Within GGA-PBEsol, RuMnV4 (P4/mmm) (+4.5% shear strain between [100] and [001]) is found to have a N(E) within ~0.2 eV of EF of 0.618 states/eV per atom, an elastic strain energy of 7.621 meV atom⁻¹ and a shear stress τ of 4.399 GPa.
Within LDA, Pt3IrZr2Si4 (P-4m2) is found to have a N(E) within ~0.2 eV of EF of 0.206 states/eV per atom.
Within r²SCAN, FeYGe2 (Cmcm) is found to have a N(E) within ~0.2 eV of EF of 0.861 states/eV per atom.
Pd3Ge (P6_3/mmc) was studied in GGA-PBEsol, where its N(E) within ~0.2 eV of EF equals 0.343 states/eV per atom.
Within r²SCAN, ordered Pt3In0.5Al0.5 (P4/mmm) is found to have a N(E) within ~0.2 eV of EF of 0.701 states/eV per atom.
h-ZrRuP (P-62m) (+0.5% biaxial strain in the (11-20) plane) was studied in GGA-PBEsol (remark: doubtful: the average over energy may be far from the value at the Fermi level itself, and can even change the other way), where its N(E) within ~0.2 eV of EF equals 0.636 states/eV per atom.
SnZnBa2 (Imm2) was studied in SCAN+rVV10 (remark: doubtful), where its N(E) within ~0.2 eV of EF equals 0.748 states/eV per atom.
Within MS0, Ni2PdLu3 (P4/mmm) (-1% biaxial strain in the (100) plane) is found to have a N(E) within ~0.2 eV of EF of 0.583 states/eV per atom.